[GGA-PBEsol] tetragonal HfAlC2 (#123): bulk modulus = 212 GPa
[GGA-PBEsol] rhombohedral Cs2RbZn3H9 (#166): bulk modulus = 34 GPa
[MACE-MPA-0+D3(BJ) (machine-learned potential)] orthorhombic TiSiO4 (titanium orthosilicate) (#26): bulk modulus = 25 GPa
[PET-OMAD-S (machine-learned potential)] rhombohedral CdHg2Zn2S5 (#160): bulk modulus = 63 GPa
[GGA-PBEsol] monoclinic PbGeSn2S3Se (#6): bulk modulus = 47 GPa
[SevenNet-l3i5 (machine-learned potential)] Nb4CN3 (Amm2): bulk modulus = 315 GPa
[SevenNet-l3i5 (machine-learned potential)] cubic YAg4Al (#216): bulk modulus = 77 GPa
[GGA-PBEsol] Sc6TaVO2 (Fm-3m): bulk modulus = 108 GPa
[r²SCAN] hexagonal TaSiC2 (#186): bulk modulus = 209 GPa
[HISS] tetragonal Ti2Ni2InBi (#122): bulk modulus = 136 GPa
[HISS] hexagonal Cu3Ag (#187): bulk modulus = 110 GPa
[GGA-PBEsol] ZnHg3S2Te2 (R3m): bulk modulus = 51 GPa